Relaxed structures from a DFT study of a Si dangling bond (backed by three Si, a model of the Pb1 centre) near the interface of SiO2 on Si(001)

They can include metastable forms and reference structures, such as a clean host or a free molecule. Learned potentials proposed many of the starting structures, and made any amorphous part.

A reaction's end (H8O86SSi166), relaxed in r2SCAN:
261
Lattice="12.1738 0 0 0 12.1738 0 -0.3008 0.1299 29.8115" pbc="T T T"
O 0.902 8.352 0.008
O 5.959 6.137 0.102
O 3.829 1.392 0.242
Si 9.429 11.414 0.232
H 9.176 8.971 0.305
Si 2.414 8.96 0.356
Si 2.267 0.955 0.554
Si 4.472 5.601 0.624
Si 7.443 6.72 0.639
Si 11.653 7.728 0.622
O 9.636 0.755 0.727
Si 5.304 1.946 0.718
Si 11.928 4.019 0.753
Si 9.554 3.499 0.893
Si 7.227 10.702 0.928
O 10.706 10.679 0.887
Si 2.341 10.992 1.675
Si 3.512 7.388 1.812
Si 1.124 2.493 1.941
Si 12.091 5.964 2.031
Si 7.232 8.625 2.041
Si 10.978 9.515 2.012
Si 6.116 0.192 2.071
Si 4.833 3.786 2.056
Si 8.406 5.12 2.067
Si 9.621 1.571 2.161
Si 4.167 11.582 3.186
Si 2.938 3.167 3.315
Si 1.789 6.677 3.281
Si 5.316 8.036 3.271
Si 0.617 10.371 3.256
Si 11.58 1.784 3.395
Si 6.651 4.338 3.412
Si 10.256 5.598 3.438
Si 9.094 9.115 3.392
Si 7.863 0.774 3.489
Si 3.546 1.251 4.581
Si 1.197 8.541 4.632
Si 10.887 3.681 4.69
Si 2.383 4.937 4.73
Si 5.992 6.209 4.669
Si 4.767 9.832 4.664
Si 8.474 11.007 4.695
Si -0.034 12.13 4.713
Si 7.231 2.555 4.825
Si 9.692 7.374 4.826
Si 1.78 0.642 6.031
Si 5.347 1.867 6.029
Si 0.532 4.321 6.048
Si 2.979 9.173 6.042
Si 6.619 10.404 6.028
Si 9.089 3.118 6.112
Si 4.21 5.55 6.066
Si 7.812 6.768 6.086
Si 11.562 7.993 6.076
Si 10.292 11.586 6.069
Si 6 0.053 7.392
Si 9.685 1.258 7.417
Si 1.151 2.481 7.387
Si 4.788 3.697 7.403
Si 8.448 4.941 7.446
Si -0.052 6.142 7.42
Si 3.596 7.365 7.428
Si 7.221 8.592 7.432
Si 10.903 9.787 7.449
Si 2.368 11 7.404
Si 7.838 0.661 8.75
Si 11.506 1.882 8.766
Si 2.967 3.097 8.76
Si 6.615 4.293 8.778
Si 10.288 5.547 8.781
Si 1.77 6.738 8.779
Si 5.415 7.958 8.802
Si 9.06 9.169 8.793
Si 0.549 10.42 8.788
Si 4.186 11.601 8.765
Si -0.064 0.077 10.141
Si 3.573 1.266 10.114
Si 7.245 2.477 10.132
Si 10.907 3.712 10.132
Si 2.386 4.912 10.139
Si 1.135 8.566 10.116
Si 4.794 9.789 10.136
Si 8.445 11.019 10.119
Si 6.007 6.11 10.16
Si 9.653 7.33 10.16
Si 1.757 0.677 11.503
Si 5.404 1.861 11.465
Si 9.073 3.117 11.488
Si 0.578 4.291 11.496
Si 4.184 5.511 11.542
Si 7.833 6.695 11.533
Si 11.492 7.946 11.484
Si 2.959 9.153 11.464
Si 6.62 10.414 11.48
Si 10.268 11.643 11.475
Si 6.005 0.063 12.848
Si 9.686 1.309 12.842
Si -0.024 6.116 12.832
Si 7.196 8.566 12.808
Si 10.839 9.785 12.791
Si 2.338 10.974 12.79
Si 1.194 2.495 12.913
Si 4.817 3.651 12.867
Si 8.459 4.878 12.94
Si 3.541 7.361 12.877
Si 8.997 9.212 14.143
Si 0.506 10.335 14.114
Si 4.149 11.562 14.149
Si 7.837 0.756 14.184
Si 11.503 1.907 14.23
Si 10.369 5.52 14.209
Si 5.383 7.992 14.187
Si 3.06 3.02 14.301
Si 6.589 4.236 14.293
Si 1.744 6.706 14.274
Si -0.094 12.162 15.444
Si 5.984 6.17 15.503
Si 9.726 7.411 15.453
Si 8.375 11.077 15.467
Si 3.598 1.111 15.643
Si 2.509 4.891 15.618
Si 1.052 8.553 15.583
Si 4.778 9.793 15.573
Si 10.93 3.713 15.654
Si 7.156 2.405 15.763
Si 7.949 6.596 16.665
Si 1.785 0.115 16.825
Si 2.832 9.362 16.841
Si 6.441 10.939 16.804
Si 10.288 11.446 16.752
Si 8.895 3.561 16.903
Si 0.686 4.319 16.945
Si 11.25 8.467 16.915
Si 5.544 1.066 17.014
Si 4.311 5.573 17.023
O 8.307 5.074 17.155
O 10.74 9.965 17.288
O 2.329 10.832 17.347
O 0.386 5.789 17.583
H 4.804 4.353 17.731
H 10.046 0.159 17.922
O 7.844 7.636 17.918
O 1.278 0.784 18.219
O 1.038 3.372 18.233
O 3.063 8.426 18.183
O 6.872 10.164 18.202
O 9.235 3.095 18.437
O 11.336 7.837 18.421
Si 4.134 7.291 18.659
Si 11.718 6.335 18.847
Si 7.016 8.675 18.828
O 10.39 5.447 19.024
O 5.528 8.063 18.977
Si 1.589 2.107 19.076
Si 4.612 1.367 19.21
O 3.202 2.215 19.271
Si 9.675 4.128 19.617
O 4.321 12.033 19.78
O 3.7 6.673 20.119
O 5.642 2.127 20.206
O 0.468 6.312 20.153
O 7.82 8.8 20.219
O 0.788 1.96 20.477
O 10.753 3.371 20.514
O 8.402 4.618 20.453
H 2.119 11.017 20.545
O 6.056 5.672 20.786
Si 3.459 11.368 21.006
O 8.021 1.464 21.12
H 2.381 7.973 21.135
O 10.592 0.831 21.193
Si 11.534 2.162 21.211
O 8.696 11.128 21.151
Si 4.688 6.31 21.373
Si 6.563 2.017 21.532
Si 7.263 4.905 21.535
Si 8.105 9.677 21.547
O 4.203 10.04 21.557
Si 9.105 0.41 21.698
Si 0.537 6.877 21.661
O 1.721 7.961 21.835
O 11.297 7.571 22.011
O 6.73 3.502 22.15
O 3.367 0.278 22.209
O 5.063 7.662 22.157
O 3.985 5.206 22.317
O 6.7 9.795 22.329
O 9.191 8.999 22.511
Si 5.2 9.227 22.523
O 5.869 1.05 22.641
O 0.743 5.584 22.613
O 11.77 2.623 22.742
O 7.765 5.833 22.767
O 3.872 2.641 23.129
Si 4.339 1.1 23.198
O 9.956 4.549 23.189
Si 10.399 8.193 23.188
O 8.999 0.47 23.32
Si 3.853 4.183 23.566
Si 10.969 3.48 23.855
Si 8.949 5.631 23.855
O 9.744 7.014 24.099
O 11.339 9.108 24.148
O 4.857 9.4 24.104
Si 1.044 5.241 24.156
O 2.432 4.45 24.279
O 11.311 0.25 24.439
Si 9.846 0.904 24.621
O 4.258 0.443 24.683
O 10.046 2.501 24.745
O 5.018 4.436 24.67
O -0.119 4.274 24.75
O 1.703 12.01 24.931
O 1.076 6.619 24.977
O 4.837 6.982 25.028
O 8.394 5.082 25.261
Si 5.364 8.477 25.34
O 6.99 8.559 25.449
Si 0.229 12.154 25.584
Si 11.176 9.368 25.749
Si 3.084 12.275 25.744
Si 4.946 5.579 25.817
O 9.571 9.468 25.916
O 9.172 0.419 25.989
O -0.236 10.727 26.243
O 2.159 8.537 26.339
Si 1.054 7.357 26.409
Si 8.067 9.238 26.456
O 0.324 1.298 26.567
O 11.793 8.108 26.584
O 2.917 1.389 26.725
Si 7.728 4.974 26.722
O 3.663 5.274 26.734
O 6.277 5.689 26.719
O 3.286 10.991 26.701
O 4.698 8.892 26.756
O 7.506 10.734 26.765
O 7.397 3.434 27.091
Si 3.222 9.438 27.151
Si 8.375 12.012 27.25
Si 1.566 1.932 27.45
O 1.37 6.225 27.546
O 1.756 3.558 27.597
O 8.227 8.26 27.723
Si 2.469 5.029 27.783
O 8.705 5.693 27.807
O 7.451 0.98 27.92
Si 7.322 2.518 28.422
O 9.362 11.491 28.427
H 5.547 11.366 28.483
Si 8.731 7.065 28.703
O 2.84 9.298 28.716
O 1.29 1.233 28.887
O 5.906 2.544 29.231
H -0.132 4.399 29.161
O 3.153 5.2 29.248
S 5.679 10.205 29.151
O 8.516 3.102 29.329
O 10.257 7.358 29.276
H 8.628 9.307 29.447

A reaction's end (H8O86SSi166), relaxed in HSE06:
261
Lattice="12.1738 0 0 0 12.1738 0 -0.3008 0.1299 29.8115" pbc="T T T"
O 0.971 8.342 0.047
Si 9.431 11.256 0.149
O 6.002 6.099 0.152
O 3.815 1.54 0.314
Si 2.464 8.98 0.403
Si 2.288 0.978 0.576
O 10.539 10.178 0.582
Si 5.367 1.934 0.734
Si 4.509 5.56 0.653
Si 7.491 6.63 0.722
Si 11.739 7.697 0.685
Si 7.225 10.504 0.744
Si 11.96 3.948 0.814
O 9.84 0.399 0.968
Si 9.63 3.349 0.976
Si 2.368 11.011 1.704
Si 3.554 7.366 1.823
Si 6.155 0.059 1.935
Si 1.144 2.452 2.004
Si 12.14 5.905 2.045
Si 10.971 9.448 2.002
Si 4.873 3.751 2.099
Si 8.452 5.002 2.099
Si 7.29 8.561 2.053
Si 9.676 1.417 2.239
Si 0.582 10.426 3.216
Si 4.22 11.562 3.17
Si 2.969 3.15 3.341
Si 1.818 6.669 3.288
Si 5.356 8.009 3.277
Si 10.289 5.578 3.443
Si 9.115 9.087 3.418
Si 7.832 0.685 3.46
Si 11.605 1.775 3.472
Si 6.677 4.305 3.453
Si 3.586 1.226 4.581
Si 1.18 8.559 4.587
Si 10.907 3.678 4.715
Si 2.404 4.928 4.74
Si 6.021 6.189 4.683
Si 4.788 9.809 4.657
Si 8.481 10.97 4.708
Si 7.236 2.485 4.81
Si 9.712 7.345 4.838
Si -0.011 12.117 4.757
Si 1.82 0.62 6.039
Si 5.364 1.838 6.041
Si 2.975 9.165 6.01
Si 6.629 10.374 6.037
Si 9.094 3.077 6.098
Si 0.556 4.312 6.059
Si 4.231 5.533 6.07
Si 7.832 6.746 6.095
Si 11.582 7.979 6.069
Si 10.298 11.564 6.078
Si 9.699 1.237 7.418
Si 1.175 2.463 7.383
Si 4.804 3.677 7.401
Si 8.455 4.905 7.433
Si -0.034 6.132 7.418
Si 3.599 7.357 7.406
Si 7.233 8.568 7.437
Si 10.913 9.764 7.448
Si 2.388 10.976 7.403
Si 6.013 12.2 7.398
Si 7.849 0.643 8.747
Si 11.524 1.867 8.755
Si 2.984 3.082 8.755
Si 6.625 4.274 8.773
Si 10.298 5.525 8.761
Si 1.785 6.727 8.77
Si 5.417 7.943 8.789
Si 9.071 9.151 8.791
Si 0.561 10.405 8.778
Si 4.2 11.58 8.765
Si -0.052 0.063 10.128
Si 3.583 1.249 10.104
Si 7.254 2.461 10.124
Si 10.92 3.697 10.116
Si 2.398 4.9 10.126
Si 6.01 6.094 10.144
Si 9.659 7.306 10.145
Si 1.144 8.552 10.103
Si 4.806 9.77 10.129
Si 8.457 11.003 10.111
Si 2.967 9.14 11.448
Si 1.765 0.667 11.49
Si 5.411 1.849 11.453
Si 9.082 3.106 11.47
Si 0.588 4.279 11.478
Si 4.191 5.497 11.528
Si 7.836 6.679 11.514
Si 11.498 7.929 11.462
Si 6.63 10.401 11.467
Si 10.278 11.633 11.46
Si 9.694 1.301 12.823
Si -0.018 6.104 12.81
Si 7.204 8.551 12.786
Si 10.845 9.77 12.764
Si 2.345 10.962 12.767
Si 6.012 12.226 12.83
Si 1.201 2.487 12.896
Si 4.82 3.638 12.852
Si 8.46 4.864 12.92
Si 3.546 7.348 12.854
Si 9.004 9.204 14.113
Si 0.512 10.322 14.083
Si 4.152 11.556 14.123
Si 7.842 0.751 14.161
Si 11.508 1.903 14.209
Si 10.37 5.512 14.181
Si 1.75 6.696 14.248
Si 5.387 7.982 14.157
Si 3.062 3.015 14.288
Si 6.589 4.224 14.276
Si 9.732 7.405 15.421
Si 8.382 11.068 15.434
Si -0.092 12.149 15.407
Si 5.981 6.164 15.477
Si 4.783 9.787 15.534
Si 3.596 1.099 15.618
Si 10.929 3.711 15.629
Si 2.509 4.892 15.602
Si 1.062 8.545 15.551
Si 7.152 2.392 15.741
Si 7.949 6.596 16.627
Si 10.295 11.432 16.716
Si 1.781 0.097 16.793
Si 2.843 9.354 16.804
Si 6.446 10.93 16.763
Si 8.889 3.559 16.871
Si 0.683 4.317 16.922
Si 11.262 8.457 16.876
Si 5.539 1.045 16.987
Si 4.315 5.57 17.005
O 8.299 5.07 17.101
O 10.751 9.952 17.242
O 2.337 10.82 17.306
O 0.397 5.764 17.605
H 4.805 4.345 17.704
H 10.056 0.14 17.888
O 7.847 7.632 17.881
O 3.085 8.419 18.14
O 1.254 0.751 18.187
O 1.04 3.332 18.173
O 6.878 10.155 18.156
O 9.21 3.113 18.413
O 11.351 7.834 18.382
Si 4.151 7.295 18.64
Si 11.701 6.336 18.836
Si 7.03 8.673 18.792
Si 1.568 2.077 19.034
O 10.358 5.468 18.98
O 5.545 8.062 18.95
Si 4.593 1.335 19.187
O 3.179 2.17 19.227
Si 9.649 4.153 19.583
O 4.322 12.008 19.78
O 3.712 6.717 20.116
O 5.599 2.129 20.177
O 0.395 6.314 20.175
O 7.837 8.809 20.179
O 0.754 1.964 20.429
O 8.387 4.648 20.431
O 10.735 3.403 20.474
H 2.132 10.987 20.57
O 6.054 5.727 20.8
Si 3.456 11.395 21.033
O 10.553 0.862 21.124
O 7.968 1.461 21.059
H 2.387 7.91 21.08
O 8.688 11.142 21.095
Si 11.504 2.182 21.161
Si 4.686 6.358 21.383
Si 6.525 2.026 21.496
Si 7.252 4.923 21.52
Si 8.115 9.69 21.503
Si 9.073 0.431 21.631
Si 0.517 6.917 21.663
O 4.208 10.127 21.695
O 1.713 7.992 21.759
O 3.324 0.39 22.148
O 6.711 3.512 22.099
O 11.312 7.643 22.054
O 5.025 7.705 22.194
O 3.98 5.244 22.31
O 6.719 9.793 22.294
O 9.201 9.044 22.484
O 5.833 1.081 22.623
O 0.738 5.645 22.636
Si 5.228 9.259 22.58
O 11.727 2.633 22.695
O 7.75 5.823 22.768
O 8.967 0.512 23.247
Si 4.303 1.145 23.18
O 3.889 2.698 23.18
O 9.954 4.591 23.202
Si 10.375 8.237 23.208
Si 3.855 4.247 23.578
Si 10.956 3.492 23.826
Si 8.931 5.657 23.859
O 9.698 7.053 24.083
Si 1.03 5.262 24.167
O 11.262 9.136 24.222
O 4.996 9.432 24.179
O 2.434 4.508 24.281
O 11.229 0.247 24.444
O 4.182 0.422 24.631
Si 9.784 0.932 24.564
O 10.015 2.521 24.703
O -0.111 4.25 24.72
O 5.015 4.556 24.669
O 1.59 12.109 24.829
O 1.032 6.606 25.039
O 4.795 7.087 25.193
O 8.378 5.141 25.275
Si 5.412 8.55 25.472
Si 0.161 12.179 25.576
O 7.029 8.554 25.68
Si 2.975 12.278 25.66
Si 11.164 9.375 25.827
O 9.054 0.439 25.893
Si 4.922 5.633 25.874
O 9.574 9.443 26.103
O -0.247 10.748 26.256
Si 1.053 7.305 26.486
O 2.247 8.384 26.492
O 3.012 10.917 26.528
O 0.241 1.285 26.611
O 2.808 1.395 26.63
O 11.838 8.134 26.644
Si 8.076 9.3 26.67
Si 7.749 5.11 26.755
O 3.648 5.245 26.77
O 6.261 5.732 26.758
O 4.748 9.086 26.854
O 7.484 10.799 26.895
O 7.503 3.591 27.218
Si 3.205 9.464 27.186
Si 8.367 12.118 27.238
Si 1.515 1.911 27.451
O 1.741 3.526 27.642
O 1.329 6.148 27.602
Si 2.464 4.986 27.83
O 8.72 5.937 27.758
H 5.61 11.248 27.829
O 7.454 1.108 27.857
O 8.193 8.513 28.071
S 4.928 0.123 28.3
O 9.412 11.673 28.382
Si 7.4 2.599 28.477
Si 8.745 7.18 28.826
O 2.93 9.439 28.789
H 3.947 11.535 28.792
O 1.332 1.195 28.895
H -0.135 4.299 29.209
O 3.179 5.174 29.278
O 6.032 2.697 29.352
O 8.687 2.949 29.37
O 10.266 7.446 29.381
H 6.192 10.153 29.369

A reaction's end (H8O86SSi166), relaxed in HSE06:
261
Lattice="12.1738 0 0 0 12.1738 0 -0.3008 0.1299 29.8115" pbc="T T T"
O 0.922 8.327 0.063
O 6.032 5.918 0.192
Si 9.379 11.3 0.16
O 3.848 1.379 0.303
Si 2.428 8.937 0.393
O 10.41 10.123 0.533
Si 2.287 0.938 0.584
Si 4.495 5.506 0.667
Si 7.479 6.594 0.717
Si 11.689 7.686 0.688
Si 5.337 1.899 0.767
Si 11.931 3.922 0.788
Si 7.138 10.675 0.772
Si 9.589 3.308 0.944
O 9.899 0.344 1.067
Si 2.341 10.979 1.7
Si 3.53 7.337 1.809
Si 7.194 8.597 1.938
Si 1.134 2.442 1.995
Si 12.104 5.882 2.032
Si 10.898 9.453 1.969
Si 6.168 0.14 2.108
Si 4.829 3.719 2.117
Si 8.446 4.978 2.094
Si 9.683 1.428 2.275
Si 0.531 10.422 3.191
Si 4.18 11.565 3.203
Si 1.786 6.652 3.272
Si 5.321 8.021 3.25
Si 2.931 3.141 3.361
Si 6.654 4.302 3.444
Si 10.266 5.566 3.444
Si 9.024 9.114 3.358
Si 11.605 1.798 3.495
Si 7.862 0.746 3.56
Si 3.55 1.226 4.607
Si 1.142 8.555 4.563
Si 10.893 3.692 4.739
Si 2.377 4.933 4.746
Si 5.998 6.199 4.661
Si 4.759 9.803 4.661
Si 8.458 10.972 4.724
Si 9.655 7.368 4.789
Si -0.033 12.114 4.753
Si 7.224 2.538 4.866
Si 11.534 7.987 6.038
Si 2.937 9.161 6
Si 6.599 10.377 6.042
Si 1.787 0.617 6.054
Si 5.34 1.848 6.055
Si 9.088 3.106 6.136
Si 0.539 4.322 6.077
Si 4.212 5.542 6.06
Si 7.804 6.753 6.082
Si 10.282 11.562 6.084
Si 5.992 0.031 7.403
Si 9.68 1.239 7.424
Si 1.151 2.467 7.393
Si 4.781 3.691 7.405
Si 8.44 4.934 7.45
Si -0.066 6.151 7.411
Si 3.574 7.361 7.402
Si 7.211 8.571 7.435
Si 10.896 9.763 7.448
Si 2.366 10.97 7.406
Si 7.83 0.646 8.751
Si 11.502 1.87 8.764
Si 2.963 3.089 8.76
Si 6.606 4.285 8.776
Si 10.282 5.544 8.774
Si 1.759 6.736 8.765
Si 5.394 7.947 8.787
Si 9.052 9.153 8.79
Si 0.542 10.402 8.783
Si 4.178 11.581 8.767
Si -0.068 0.064 10.131
Si 3.566 1.254 10.105
Si 7.238 2.468 10.124
Si 10.902 3.705 10.119
Si 2.374 4.908 10.124
Si 5.99 6.102 10.147
Si 1.129 8.556 10.11
Si 4.79 9.774 10.131
Si 8.442 11.006 10.113
Si 9.644 7.32 10.156
Si 1.75 0.67 11.492
Si 5.396 1.852 11.452
Si 9.066 3.111 11.473
Si 0.571 4.283 11.481
Si 4.171 5.502 11.528
Si 7.819 6.685 11.518
Si 11.485 7.937 11.472
Si 2.953 9.145 11.452
Si 6.616 10.404 11.468
Si 10.264 11.636 11.464
Si 6.001 0.056 12.83
Si 9.683 1.305 12.826
Si -0.031 6.108 12.813
Si 7.191 8.556 12.789
Si 10.836 9.778 12.774
Si 2.333 10.968 12.772
Si 1.188 2.49 12.898
Si 4.806 3.642 12.85
Si 8.446 4.868 12.922
Si 3.533 7.353 12.857
Si 8.992 9.207 14.116
Si 0.504 10.33 14.093
Si 4.144 11.559 14.125
Si 7.831 0.753 14.162
Si 11.498 1.907 14.214
Si 10.359 5.513 14.183
Si 1.738 6.701 14.249
Si 5.375 7.985 14.16
Si 3.052 3.016 14.288
Si 6.576 4.225 14.275
Si 9.723 7.407 15.421
Si 8.373 11.072 15.436
Si -0.098 12.157 15.419
Si 5.973 6.165 15.476
Si 4.774 9.79 15.538
Si 3.593 1.101 15.62
Si 10.924 3.716 15.634
Si 2.503 4.897 15.598
Si 1.054 8.548 15.556
Si 7.145 2.394 15.743
Si 7.942 6.595 16.625
Si 10.285 11.436 16.721
Si 1.782 0.101 16.8
Si 2.837 9.354 16.811
Si 6.438 10.932 16.765
Si 8.883 3.56 16.874
Si 0.684 4.323 16.924
Si 11.252 8.459 16.877
Si 5.536 1.046 16.991
Si 4.309 5.572 17.003
O 8.29 5.071 17.104
O 10.739 9.954 17.243
O 2.329 10.82 17.311
O 0.4 5.772 17.606
H 4.798 4.346 17.699
H 10.043 0.14 17.895
O 7.842 7.636 17.874
O 3.084 8.419 18.146
O 1.278 0.762 18.198
O 1.052 3.341 18.173
O 6.87 10.157 18.159
O 9.209 3.111 18.415
O 11.34 7.837 18.382
Si 4.15 7.293 18.642
Si 11.7 6.341 18.835
Si 7.028 8.674 18.791
Si 1.592 2.093 19.038
O 10.361 5.465 18.974
O 5.545 8.059 18.953
Si 4.604 1.337 19.197
O 3.202 2.195 19.232
Si 9.662 4.147 19.583
O 4.304 12.02 19.794
O 3.721 6.699 20.115
O 5.632 2.105 20.185
O 0.393 6.325 20.175
O 7.848 8.807 20.17
O 0.787 1.979 20.437
O 8.409 4.638 20.445
O 10.76 3.401 20.461
H 2.113 11.014 20.595
O 6.072 5.703 20.791
Si 3.451 11.388 21.046
O 10.59 0.861 21.11
O 8.001 1.443 21.087
H 2.393 7.928 21.087
O 8.735 11.127 21.095
Si 11.531 2.187 21.158
Si 4.706 6.343 21.373
Si 6.553 2.008 21.509
Si 7.267 4.908 21.526
Si 8.126 9.687 21.497
Si 9.12 0.416 21.635
O 4.199 10.09 21.65
Si 0.522 6.927 21.663
O 1.706 8.015 21.753
O 6.73 3.497 22.105
O 11.313 7.639 22.067
O 3.354 0.34 22.207
O 5.062 7.695 22.165
O 4.006 5.234 22.311
O 6.717 9.82 22.26
O 9.182 9.016 22.493
Si 5.236 9.254 22.546
O 5.859 1.069 22.639
O 0.764 5.653 22.627
O 11.748 2.639 22.692
O 7.757 5.81 22.777
Si 4.335 1.132 23.207
O 3.895 2.679 23.16
O 9.961 4.574 23.207
Si 10.369 8.227 23.219
O 9.053 0.48 23.252
Si 3.872 4.225 23.569
Si 10.98 3.49 23.83
Si 8.938 5.638 23.868
O 9.705 7.035 24.096
O 4.997 9.426 24.143
Si 1.057 5.272 24.159
O 11.248 9.145 24.225
O 2.452 4.498 24.271
O 11.332 0.259 24.449
Si 9.865 0.909 24.57
O 4.243 0.457 24.683
O 10.064 2.502 24.715
O -0.092 4.269 24.714
O 5.032 4.5 24.67
O 1.693 12.025 24.944
O 1.077 6.62 25.024
O 4.828 7.042 25.069
O 8.388 5.104 25.28
Si 5.415 8.507 25.411
O 7.032 8.539 25.635
Si 0.228 12.158 25.61
Si 3.077 12.284 25.75
Si 4.943 5.626 25.83
Si 11.16 9.37 25.834
O 9.133 0.393 25.888
O 9.574 9.418 26.12
O -0.249 10.742 26.278
O 2.202 8.511 26.414
Si 1.081 7.351 26.457
O 0.328 1.29 26.607
O 11.833 8.118 26.63
Si 8.059 9.286 26.647
O 2.919 1.39 26.737
O 6.271 5.776 26.722
O 3.243 10.994 26.698
Si 7.74 5.114 26.754
O 3.677 5.275 26.75
O 4.723 8.95 26.797
O 7.488 10.788 26.855
Si 3.243 9.462 27.196
Si 8.334 12.125 27.194
O 7.439 3.623 27.26
Si 1.576 1.928 27.473
O 1.767 3.552 27.61
O 1.393 6.209 27.585
O 7.369 1.119 27.704
O 8.72 5.936 27.748
Si 2.491 5.012 27.805
O 8.146 8.506 28.059
Si 7.323 2.546 28.444
O 9.338 11.766 28.408
Si 8.715 7.179 28.812
O 2.862 9.352 28.768
O 1.32 1.244 28.919
S 5.468 11.113 28.951
H -0.141 4.287 29.191
H 5.235 7.963 29.234
H 5.34 8.697 29.185
O 5.948 2.559 29.312
O 3.188 5.152 29.265
O 8.598 2.835 29.387
O 10.232 7.44 29.373
H 4.424 11.226 29.79
